- α-cristobalite SiO₂(101) surface with 4.9 single silanol groups per nm², C atom (in C7H20HfN3; bonded to 3 H and N; one of 3 alike) of the adsorbed product of the step O-Hf(NEtMe)3* + MeNH2 → O-Hf(NHMe)(NEtMe)2* + HNEtMe (earlier: Hf(NEtMe)4 binds at O-H and loses NEtMe as HNEtMe), coverage 0.61 per nm²: HSE06 ΔSCF on r2SCAN+rVV10 geometries (remark: its lab check passed, but had no case like this; the product may have lower forms) C 1s binding energy (referenced to the vacuum level of the adsorbate-free surface, calibrated to one measured line) 290.87 eV